DFT results

CuCr₂O₄ (I4₁/amd) (temperature: 300, grain: 50, mass of: Cr, mass: 27.0) was studied in Boltzmann equation in r2SCAN+U, with Cr's mass set to 27, where its mean phonon Γ/ω at 300 K (r2SCAN+U BTE, atomic mass of one species altered) equals 2.77 %, its off-diagonal fraction of the phonon thermal conductivity at 300 K in an r2SCAN+U BTE calculation with the mass of one atomic species changed equals 9.90 %, its four-phonon scattering fraction for heat-carrying phonons at 300 K (BTE, r2SCAN+U, one element's mass changed) equals 13.7 % and its κ-weighted median phonon MFP at 300 K with mass substitution on one element (Boltzmann transport, r2SCAN with Hubbard U) equals 13.9 nm.

Within Boltzmann equation in r2SCAN+U, with Ag's mass set to 27, Ag₂NiMnO₄ (P2/m) (temperature: 300, mass of: Ag, mass: 27.0) is found to have a mean phonon Γ/ω at 300 K (r2SCAN+U BTE, atomic mass of one species altered) of 0.79 %, an off-diagonal fraction of the phonon thermal conductivity at 300 K in an r2SCAN+U BTE calculation with the mass of one atomic species changed of 0.76 %, a four-phonon scattering fraction for heat-carrying phonons at 300 K (BTE, r2SCAN+U, one element's mass changed) of 11.6 % and a κ-weighted median phonon MFP at 300 K with mass substitution on one element (Boltzmann transport, r2SCAN with Hubbard U) of 66.2 nm.

Cu₃Mg(OH)₆Cl₂ (R-3m) (temperature: 300, grain: 50, mass of: Cl, mass: 137.3) was studied in Boltzmann equation in r2SCAN+U, with Cl's mass set to 137.3, where its mean phonon Γ/ω at 300 K (r2SCAN+U BTE, atomic mass of one species altered) equals 3.37 %, its off-diagonal fraction of the phonon thermal conductivity at 300 K in an r2SCAN+U BTE calculation with the mass of one atomic species changed equals 7.80 %, its four-phonon scattering fraction for heat-carrying phonons at 300 K (BTE, r2SCAN+U, one element's mass changed) equals 12.3 % and its κ-weighted median phonon MFP at 300 K with mass substitution on one element (Boltzmann transport, r2SCAN with Hubbard U) equals 20.0 nm.

SrV₂O₅ (Pmmn) (temperature: 300, grain: 50, mass of: O, mass: 160.0) was studied in Boltzmann equation in r2SCAN+U, with O's mass set to 160, where its mean phonon Γ/ω at 300 K (r2SCAN+U BTE, atomic mass of one species altered) equals 1.84 %, its off-diagonal fraction of the phonon thermal conductivity at 300 K in an r2SCAN+U BTE calculation with the mass of one atomic species changed equals 4.57 %, its four-phonon scattering fraction for heat-carrying phonons at 300 K (BTE, r2SCAN+U, one element's mass changed) equals 7.5 % and its κ-weighted median phonon MFP at 300 K with mass substitution on one element (Boltzmann transport, r2SCAN with Hubbard U) equals 19.0 nm.